DFT results

- HfAl3 (#139), stoichiometric compound, Al3Ti-type (D0_22) structure: PBEsol + transition-state theory with r2SCAN vibrations (remark: the same calculation in r2SCAN missed its lab check on diffusion in compounds; a lower path may exist) E_a of Hf net-transport diffusivity (not tracer) at 300 °C, ∥ c 4.65 eV, log10 of the mass-transport (non-tracer) diffusion coefficient of Hf along the c axis in cm²/s at 100 °C -63.3, log10 of the mass-transport (non-tracer) diffusion coefficient of Hf along the c axis in cm²/s at 300 °C -41.4, log10 of the mass-transport (non-tracer) diffusion coefficient of Hf along the c axis in cm²/s at 400 °C -35.3